First-principles data

When a W-on-Si substitution in zinc-blende silicon carbide (lowest-energy structure taken separately for each charge) is calculated with DD-r2SCAN (remark: not checked against measurements), the ε(1+/0) − E_v is 1.83 eV, the ∂(ε(+1/0) − E_VBM)/∂P is 10 meV/GPa and the pressure coefficient of the (+1/0) transition level relative to the conduction band, as depth below the CBM is -11 meV/GPa. When SiC (4H, P63mc) is measured, the defect level below the conduction band is 1.45 eV (for W, deep donor (+/0), approximate optical photoionization threshold, photo-induced absorption threshold).

We ran ωB97M(2)//PBE0-D3(BJ) on the gas-phase reaction TeMe(NHtBu) → TeMe + NHtBu (remark: not checked against measurements; spin-orbit coupling is treated only roughly) and found that its bond dissociation enthalpy (BDE) at 298 K is 208.6 kJ/mol.

When a C atom (bonded to N and 2 C; C-N 1.38 Å, C-C 1.40 to 1.41 Å) of gaseous benzotriazole (isolated molecular species) is calculated with r2SCAN ΔSCF on r2SCAN+rVV10 geometries, the vacuum-referenced C 1s core-level binding energy calibrated against one experimental peak is 291.17 eV, the ΔBE(C 1s) vs. gas-phase CH4 (reference C bonded to 4 H) is 0.33 eV, the ΔBE_initial(C 1s) vs. C bonded to 4 H in CH4(g) is 1.64 eV and the screening contribution to the C 1s binding energy shift with respect to C bound to 4 H atoms in gaseous CH4 is -1.31 eV.

When a Zr-on-Al substitution in w-aluminum nitride (total magnetic moment 1 μB for q = 0 and 2 μB for q = -1) is calculated with HISS (remark: this method missed its lab check), the acceptor ionization energy (0/1−) is 5.82 eV and the E_c − ε(0/1−) is 0.79 eV.